First-principles data

Within DFT-HSE06, V_O–N complex near the a-SiO₂/a-InGaZnO₄ interface, model 2 (2.3 Å into the amorphous InGaZnO4 from interface 1) (remark: one site in one model; the glass itself may hold the carrier; includes a wider rearrangement of the stack; an unsure charge correction; this method missed its lab check) is found to have a transition level above valence band of amorphous InGaZnO4 (+3/+2) of 0.92 eV. Within DFT-PBEsol, polar orthorhombic (Pca21) HfO₂ with Fe on 12.5% of the cation sites and compensating vacancies on 3.12% of the O sites (stress-free, one quasi-random Hf28Fe4O62 cell, uniform polarization reversal with the polar and spacer layers swapping roles) (remark: not checked against measurements; an electronic state is unsure; another path to the same state is lower) is found to have a switching barrier of 117.1 meV per formula unit. Within scalar-relativistic LDA, an isolated pair of neutral He and Ni atoms (lowest electronic state found, relative to the separate atoms) (remark: not checked against measurements) is found to have an interaction energy (2 Å apart) of 0.021 eV, an interaction energy (2.2 Å apart) of 0.000 eV, an interaction energy (2.4 Å apart) of -0.013 eV, an interaction energy (2.6 Å apart) of -0.021 eV and an interaction energy (2.8 Å apart) of -0.025 eV. Within RPA@PBEsol//r²SCAN+rVV10, SiH₄ on clean Si₀.₅Ge₀.₅(100)-p(2×2) with buckled dimers (coverage 0.82 per nm², intact) (remark: not checked against measurements; one random arrangement of the alloy) is found to have an adsorption energy (negative if bound) of -0.28 eV. Si₃Ge in the P-4m2 structure with 2.08% substitution of Ge by Ga (2.5×10²⁰ cm⁻³) (ordered alloy, periodic array of neutral dopants, at the undoped r2SCAN lattice, no spin-orbit coupling) was studied in DFT-r2SCAN (remark: not checked against measurements), where its energy of the conduction valley at 0.33 of the way from Γ to Z relative to the band edge (undoped host) equals 0.189 eV and its change on doping in the energy of the conduction valley at 0.33 of the way from Γ to Z relative to the band edge equals -0.006 eV. Within PBE0-D3(BJ), the gas-phase reaction CH2I2 → CHI2 + H is found to have a bond dissociation enthalpy at 298 K of 387.3 kJ/mol and a reaction entropy at 298 K and 1 bar of 124 J/(mol K). Au [Fm3̄m, #225] (in shear on (001) along [110], other stresses relaxed) was studied in RPBE (remark: past the first instability in r2SCAN), where its true shear stress (at 10.5% shear strain) equals 1.46 GPa, its true shear stress (at 12.2% shear strain) equals 1.53 GPa, its true shear stress (at 14% shear strain) equals 1.55 GPa, its true shear stress (at 17.5% shear strain) equals 1.50 GPa and its true shear stress (at 21% shear strain) equals 1.39 GPa. Within r²SCAN+rVV10//rev-vdW-DF2, the dissociation of adsorbed SiH₃I into adsorbed SiH₃ and I on the Si/Ti-terminated Ti₅Si₃(0001) surface (remark: the same calculation in rev-vdW-DF2 missed its lab check; run without spin, with rev-vdW-DF2's change with spin added; the program warned about an electronic state; it probably has a faster way to split) is found to have an energy of the transition state relative to the gas-phase reactant of -2.49 eV. Within RPBE, MgAlSi [Pnma] (remark: not checked against measurements) is found to have a squared Drude plasma energy (along a) of 12.1 eV², a squared Drude plasma energy (along b) of 47.0 eV² and a squared Drude plasma energy (along c) of 35.7 eV². Within DFT-PBEsol, wurtzite AlN doped with Ge (12.5% of cation sites), charge-compensated by cation vacancies (4.17% of cation sites) (stress-free, one quasi-random Al40Ge6N48 cell, single domain) (remark: the same calculation in r2SCAN+rVV10 missed its lab check) is found to have a piezoelectric constant d33 of 6.2 pm/V, a piezoelectric constant d31 of -2.5 pm/V, a piezoelectric constant d15 of -3.5 pm/V and a piezoelectric constant d33,f of a clamped film (along c) of 4.73 pm/V. Within rev-vdW-DF2//PBE0-D3(BJ), the gas-phase reaction Mo2Cl10 → 2 MoCl5 (remark: not checked against measurements; a ground state's spin is unsure) is found to have a dissociation enthalpy at 298 K of 49.0 kJ/mol. B on Al's site at the intrinsic stacking fault on (111) in AlSb [F-43m] (charge 0, relative to its site in the bulk) was studied in HSE06 on r²SCAN geometries (VASP) (remark: not checked against measurements), where its site energy (0.5 Å from the fault's middle towards the cation face, in hexagonal stacking) equals 0.027 eV, its site energy (3.1 Å from the fault's middle towards the anion face, in hexagonal stacking) equals 0.041 eV and its site energy (4.0 Å from the fault's middle towards the cation face, in cubic stacking) equals -0.007 eV. Methanethiol adsorbed on clean (110) surface of tungsten (1.13 nm² cell) was studied in transition-state theory on r²SCAN+rVV10, where its Arrhenius activation energy of molecular desorption (250 °C) equals 1.80 eV, its log10 of the prefactor of molecular desorption in s⁻¹ (250 °C) equals 17.4, its log10 of the rate constant of molecular desorption in s⁻¹ (150 °C) equals -4.1, its log10 of the rate constant of molecular desorption in s⁻¹ (250 °C) equals 0.1, its log10 of the rate constant of molecular desorption in s⁻¹ (350 °C) equals 2.8 and its log10 of the rate constant of molecular desorption in s⁻¹ (450 °C) equals 4.8. Ru(CH3NC(CH3)NCH2)(Me-amd)(CO)2 adsorbed on Ru(10-11) (Me-amd: N,N'-dimethylacetamidinate) was studied in rev-vdW-DF2, where its shortest bond from adsorbate Ru to surface Ru equals 2.79 Å, its shortest bond from adsorbate C to surface Ru equals 2.01 Å, its shortest bond from adsorbate N to surface Ru equals 2.06 Å, its longest Ru-N bond length within the adsorbate equals 2.11 Å, its longest C-N bond length within the adsorbate equals 1.48 Å and its longest C-C bond length within the adsorbate equals 1.53 Å. A surface N atom (bonded to 3 Al, and to Al of the adsorbate; 1.6 Å below the adsorbate-free surface's top heavy atom) beside the adsorbed product of the step N-H* + N-AlEt2* → (N)2AlEt* + C2H6 (earlier: AlEt3 monomer binds at N-H and loses Et as C2H6) on AlN(101̄0) with one NH₂ on each surface Al atom and one H on each surface N atom (coverage 1.08 per nm²) was studied in PBEsol ΔSCF on r²SCAN+rVV10 geometries (remark: its lab check passed, but had no case like this; the product may have lower forms), where its core-level N 1s binding energy (from the vacuum level of the adsorbate-free surface, calibrated to one measured line) equals 401.06 eV and its core-level N 1s binding-energy shift (relative to the substrate's own line) equals 0.11 eV. The reaction Si-O + HF → Si-F + H-O of one molecule with one Si-O bond in borosilicate glass with an atomic ratio B:Si = 4:15 (modeled as Si₃₀B₈O₇₂) (at one 1.63 Å bond picked as typical, with the attacked Si bonded to 4 O, and the leaving O to 2 Si at an angle of 124° to the bond) was studied in rev-vdW-DF2 on r²SCAN+rVV10 geometries (remark: barely checked against measurements; the glass is a bond-switching model; probably about 0.2 eV too low, to judge by coupled cluster on molecules; the highest of 2 saddles), where its transition-state energy (relative to the free gas and the empty glass) equals 0.93 eV and its activation barrier (from the molecule's lowest state beside the bond) equals 1.31 eV. Intact adsorbed MeCHO on a-Al₂O₃ with OH coverage of 7.2 nm⁻² (coverage 0.90 per nm²) was studied in r²SCAN on r²SCAN+rVV10 geometries (remark: one small patch, and a learned potential made the glass; the surface is metastable, as it has a lower form; at best metastable, as a reacted form is lower), where its shift of the vacuum level by the adsorbate (relative to the adsorbate-free surface) equals -0.80 eV. Within ωB97M-V//ωB97X-D3(BJ), the gas-phase dissociation ZnCl2(py)⁺ → ZnCl(py)⁺ + Cl (py: pyridine) (remark: not checked against measurements) is found to have a dissociation energy at 0 K of 0.79 eV. Within B2GP-PLYP-D3(BJ)//ωB97X-D3(BJ), the gas-phase dissociation HfOF → HfF + O (remark: not checked against measurements) is found to have a bond dissociation energy at 0 K of 7.39 eV. A native C interstitial in 4H-SiC (net spin 2 μB at charge 0 and 1 μB at charge -1, in a metastable form at charge 0) was studied in HISS + one-dimensional multiphonon theory with HSE06 coupling (remark: from an extrapolated curve; other routes probably dominate; such values missed their lab check badly, and real capture can be far faster), where its direct multiphonon capture cross-section at 300 K (hole capture at charge -1) equals 5.7e-22 cm². CH₂N* → CH₂* + N* on C49 TiSi₂(021) (Si-terminated, a < c < b setting) was studied in optB88-vdW//rev-vdW-DF2 (remark: the same calculation in rev-vdW-DF2 missed its lab check), where its activation barrier from the adsorbed reactant equals 0.83 eV. Within r²SCAN on r²SCAN+rVV10 geometries, the reaction Si-N + NH3 → Si-NH2 + H-N of one molecule with one Si-N bond in amorphous Hf2Si2O5N2 (at one 1.7 Å bond picked as typical, with the attacked Si bonded to 2 O and 2 N, and the leaving N to 3 Si at angles of 122° and 123° to the bond) (remark: barely checked against measurements; a learned potential made the glass; probably about 0.2 eV too low, to judge by coupled cluster on molecules; the search is unsure in glasses with a metal; the attacked bond doesn't fully break; a higher saddle may lie on the way) is found to have a transition-state energy (relative to the free gas and the empty glass) of 2.33 eV. A Zn atom (neighbours O at 1.93, 1.96 and 1.98 Å; H at 1.80 Å; nearest metal Zn at 2.71 Å; 1.8 Å from the defect) at an O vacancy holding one H (charge +1; as H on metal; the missing O was bonded to 1 In, 1 Ga and 2 Zn; nearest metals Zn at 2.1 Å, Ga at 2.1 Å, In at 2.1 Å, Zn at 2.3 Å and Zn at 3.3 Å) in InGaZnO₄ (amorphous) was studied in LAK on r²SCAN geometries (remark: such values missed their lab check; a learned potential made the glass), where its quadrupole coupling C_Q of ⁶⁷Zn equals 23.1 MHz and its field-gradient asymmetry η equals 0.33. Cl on O's site in beta-Ga2O3 [C2/m] (charge +1, on the O site with 3 Ga at 1.84 to 1.94 Å, atom: O with 4 Ga at 1.89 to 2.06 Å, 2.9 Å from the defect) was studied in DFT-r2SCAN, where its Bader charge of O (ground state) equals -1.30 e and its change in the Bader charge of O (from the perfect crystal) equals 0.01 e. Interstitial B (Bᵢ) diffusion in rutile GeO₂ [P4₂/mnm, #136] (path: the lowest for long-range travel along one line, charge +3) was studied in DFT-r2SCAN (remark: not checked against measurements), where its lowest principal value of the saddle's elastic dipole less the ground state's orientation average (positive if it expands the crystal) equals -3.3 eV, its middle principal value of the saddle's elastic dipole less the ground state's orientation average (positive if it expands the crystal) equals -1.9 eV and its highest principal value of the saddle's elastic dipole less the ground state's orientation average (positive if it expands the crystal) equals 9.8 eV. the reaction RhCl(PF3)2* + Si* → Rh(PF3)2* + SiCl* on Si-terminated MnP-type RhSi(011) (axes b < a < c) was studied in RPBE//rev-vdW-DF2 (remark: a lower minimum lies just before the saddle), where its activation barrier from the separately adsorbed reactants equals 0.47 eV. Within rev-vdW-DF2, dissociation of adsorbed Al(CH₃)₂Br into Al(CH₃)₂* and Br* on Al-terminated Al₃Ti(110) (remark: this method puts whole depositions too far uphill; an adsorbate has partly split) is found to have a reaction energy (each species adsorbed separately) of -0.05 eV. The reaction O-H* + HfI4 → O-HfI3* + HI at a full inhibitor layer of trimethoxy(propyl)silane (bound by Si(nPr)(OMe)3 + H* → SiC5H13O2* + CH4O; 2.5 per nm²), less one molecule per cell, on amorphous HfO₂ with 6.7×10¹⁴ OH/cm² (1.19 nm² cell, gas at 10 Pa) was studied in transition-state theory on ωB97M-V//r²SCAN+rVV10 (remark: not checked against measurements; from a constrained structure, not a true saddle; one patch of a glass that a learned potential made; the constraint may raise the top; the true top may be higher; with estimated vibrations), where its log10 of the net rate per site in s⁻¹, ignoring competing reactions (150 °C) equals -3.5, its log10 of the net rate per site in s⁻¹, ignoring competing reactions (250 °C) equals -0.4 and its log10 of the net rate per site in s⁻¹, ignoring competing reactions (350 °C) equals 0.8. Within DFT-PBEsol, Sc-doped wurtzite GaN with Sc on 50% of cation sites ((0001) film at 0% biaxial strain, one quasi-random Ga24Sc24N48 cell, uniform polarization reversal through the layered hexagonal structure) is found to have a spontaneous polarization (half the charge switched along c) of 101.0 μC/cm². Within harmonic transition-state theory on r²SCAN+rVV10//rev-vdW-DF2, the reaction Ti(N(CH3)2)2N* + H* → Ti(N(CH3)2)N* + HN(CH3)2* on N/Ti-terminated TiN(100) (remark: the same calculation in rev-vdW-DF2 missed its lab check on barriers; the saddle is only one stage's, and another may be higher; DFT didn't follow the whole path) is found to have a log10 of the forward rate constant in s⁻¹ (200 °C, per site at unit coverages) of -6.6, a log10 of the forward rate constant in s⁻¹ (300 °C, per site at unit coverages) of -3.1, a log10 of the forward rate constant in s⁻¹ (400 °C, per site at unit coverages) of -0.6 and a log10 of the backward rate constant in s⁻¹ (300 °C, per site at unit coverages) of 7.7. HfCp(NMe2)3 adsorbed on α-quartz SiO2(0001) with 9.7 geminal silanols per nm² (coverage 0.70 per nm², reacted: HfC11H25N3 (with H2 from the surface, on O)) was studied in ωB97M-V//r²SCAN+rVV10 (remark: the same calculation in r2SCAN+rVV10 missed its lab check; other products may be lower), where its reactive adsorption energy from the gas (negative if exothermic) equals -2.26 eV. A Zn atom (bonded to 4 O; 2.61 Å from the defect) at interstitial H (charge -1; as a hydroxyl; nearest metals Zn at 2.0 Å, Zn at 2.2 Å, Zn at 2.6 Å, In at 2.6 Å and Zn at 2.7 Å) in amorphous In-Zn-O with In:Zn = 1:3 was studied in DFT-r2SCAN (remark: not checked against measurements; a learned potential made the glass; it may ionize in a larger cell; metals trap two of the electrons, and in HSE06 such forms are almost never as stable as charge +1; without the cell's charged background, about 0.2 eV higher per unit of positive charge; with the core hole its sign may differ), where its initial-state Zn 1s binding-energy shift (relative to its element's mean in the defect-free film) equals -0.12 eV and its initial-state Zn 1s binding-energy shift (relative to the same atom without the defect) equals 0.19 eV.